Crystal, Space group, Case, Theory, Remark, Result
trigonal NiCo2Fe, P3m1, -, PBEsol+DMFT, -, largest lasting moment of a d shell in the paramagnet 1.526 μB; largest instantaneous moment of a d shell 2.263 μB
monoclinic indium niobate, P2/c, "silver on the indium site (AgIn), x_Ag = 25%", DFT (PBEsol), -, largest spin moment on one atom 0.718 μB
monoclinic Zn4AgCu2, C2/m, -, WC, -, density of states within about 0.4 eV of the Fermi level 0.238 states/eV per atom
monoclinic HfAl6MgN8, C2/m, "indium on the aluminum site (InAl) (site 1 of 3), site fraction 1/12", rSCAN, doubtful: it includes the strain energy of another functional's geometry, substitution energy 4.75 eV
monoclinic MoMgF5, C2/c, "sodium on the magnesium site (NaMg), site fraction 1/4", DFT (PBEsol), not the ground state, substitution energy 0.95 eV
tetragonal Zr2HfC3(110) surface, I4/mmm, 9.3 Å thick film, hybrid DFT (HSE06), -, theoretical band gap 0.00 eV
tetragonal Rh2FeS4, I41/amd, "neutral carbon interstitial (C(i)), vs. pure elements, 28 atoms/cell", DFT (PBEsol), -, formation energy 2.40 eV
hexagonal TiZrAs2(11-20) surface, P63mc, 9.2 Å thick film, DFT (r2SCAN), -, mean distance to the nearest neighbour 2.523 Å; distance between the film's outermost nuclei 7.921 Å; shortest distance between two atoms 2.422 Å
fergusonite YNbO4, C2/c, "Pb substituting for Nb, 1 in 4", SevenNet-0+D3(BJ) (machine-learned potential), -, substitution energy 7.61 eV
GaAl3B4CN7, P1, far pair, hybrid DFT (HSE06), doubtful: it includes the strain energy of another functional's geometry, interaction energy of the pair (negative for attraction) -1.731 eV
In3GaN4, P3m1, "O substituting for N (site 2 of 4), 1 in 16", MACE-MPA-0+D3(BJ) (machine-learned potential), -, substitution energy -2.63 eV
In5Ga2P5As2, Imm2, "Si substituting for As (next to 4 In), 1 in 4", hybrid DFT (HSE06), doubtful: the cell isn't fully relaxed, substitution energy 1.85 eV
Al5IrFe4, -, "thin film exposing the (110) face, around 8 angstroms thick, outermost aluminum swapped out for indium", hybrid DFT (HSE06), -, theoretical band gap 0.00 eV
ZrSnS4, -, "Ga substituting for Sn in a sheet, 1 in 6", r2SCAN+D3(BJ)+SOC, doubtful: it includes the strain energy of another functional's geometry, substitution energy 0.78 eV
monoclinic Sn2Ti2S5Se3, Cm, "neutral tin antisite on the selenium site (SnSe) (next to 2 Sn and 1 Ti), vs. pure elements, 24 atoms/cell", DFT (LDA), doubtful: it includes the strain energy of another functional's geometry, formation energy -0.71 eV
orthorhombic TiWNb2O8(100) surface, Cmmm, 3.4 Å thick film, PBEsol+DMFT, -, theoretical band gap 0.00 eV